| compound | system | functional | remark | result |
|---|---|---|---|---|
| wz-GaN:Be,Sn with 4.17% Be and 4.17% Sn as percentages of all cation sites | σ = 0, single SQS configuration, Ga$_{44}$Be$_2$Sn$_2$N$_{48}$ | DFT (LDA) | not checked against measurements | static dielectric tensor component ε$_{11}$ = ε$_{22}$ at constant strain (3 ∥ c) 9.96; ε$_{33}$^S (static) 11.00 |
| reaction HI* → H* + I* on Al-terminated θ-CuAl2(001) precovered with 13.7 O per nm² | 1.46 nm² surface supercell | harmonic transition-state theory on RPBE//rev-vdW-DF2 | the surface itself rearranges; the layer rearranges into a lower form than its reference; an adsorbed state may be short-lived; the layer has a lower arrangement that the search missed; the barrier may be far too high, as the path may not begin at the reactant's lowest pose; the saddle has no imaginary mode on a rigid slab; counts from the reactant's rearranged layer; the top may be too high, as its layer is in a higher form than the reactant's; may include a further rebuilding of the surface; the saddle is mainly another motion than the bond's breaking; the reactant is unbound in this method, so this means little | log10 of the forward rate coefficient in s⁻¹ at 200 °C -0.2; log10 of the forward rate coefficient in s⁻¹ at 300 °C 2.0; log10 of the forward rate coefficient in s⁻¹ at 400 °C 3.5 |
| SiMe3Cl adsorbed on bare Si0.5Ge0.5(100), with buckled dimers (p(2×2)) | coverage 0.82 per nm², reacted: split into SiC3H9 (on Ge) and Cl (on Si), 1 Si-Cl bond opened | ωB97M-V//r²SCAN+rVV10 | the same calculation in r2SCAN+rVV10 missed its lab check; one random arrangement of the alloy; other products may be lower | ΔE$_{ads}$, reactive, from the gas phase (exothermic < 0) -2.19 eV |
| amorphous Al$_2$O$_3$ with 7.2 OH/nm² | reaction O-H* + Hf(NO3)4 → O-Hf(NO3)3* + HNO3, in-plane cell area 1.11 nm², pressure of the gas 10 Pa | transition-state theory on r²SCAN+rVV10 | not checked against measurements; one patch of a glass that a learned potential made; other bonds change too; the slab has a lower form | E$_a$ for desorption of the gaseous product (Arrhenius, 250 °C) 0.57 eV; log10(A$_{des}$ / s⁻¹) for the gaseous product at 250 °C 16.6; common logarithm of k$_{des}$ in s⁻¹ for the volatile product at 250 °C 11.1 |
| [LaCl$_2$(H$_2$O)$_7$]⁺ cation in water | capped square antiprismatic, singlet | B3LYP-D4/C-PCM with 12 explicit outer waters | a species often fell apart among outer waters | d$_{avg}$(La–Cl) 3.140 angstrom; mean La–O(aqua) distance 2.665 angstrom; number of hydrogen bonds donated to outer-sphere water molecules 11; number of H-bonds accepted from outer-shell waters 8 |
| Sc-doped t-HfO$_2$ (P42/nmc) with 6.25% cation substitution, 1.56% charge-compensating and 1.56% uncompensated O vacancies per O site | σ = 0, single SQS configuration, Hf$_{30}$Sc$_2$O$_{62}$ | DFT (LDA) | not checked against measurements; the tetragonal cell is distorted, and is tetragonal only on average | mean electronic dielectric constant 5.37 |
| decomposition of surface-bound CH$_3$NCH$_2$ to surface-bound CH$_3$NCH and hydrogen adatom on W(110) | - | harmonic transition-state theory on rev-vdW-DF2 | this method missed its lab check on barriers | log10 of the forward rate coefficient in s⁻¹ at 200 °C 11.2; log10 of the forward rate coefficient in s⁻¹ at 300 °C 11.6; log10 of the forward rate coefficient in s⁻¹ at 400 °C 11.9; log10 of the reverse rate constant in s⁻¹ at 300 °C, per site at unit coverages 4.4; log10 of the fraction of gas-phase collisions with the surface that lead to reaction at 300 °C 0.0 |
| bcc Mo(110) / 3 atomic planes of Ta-terminated rock-salt TaN(111) / hcp Ru(0001) junction | bottom-to-top order, 10:9:12 commensurate interface supercell (surface cells per layer), max. strain 2.5%, layer-to-layer twist of close-packed rows 0°, then 29° | DFT (PBEsol) | the same calculation in r2SCAN missed its lab check; an idealized interface | work of adhesion W$_{ad}$ between the bottom Mo layer and the TaN 6.02 J/m^2; work of adhesion between the TaN and the upper Ru 5.97 J/m^2 |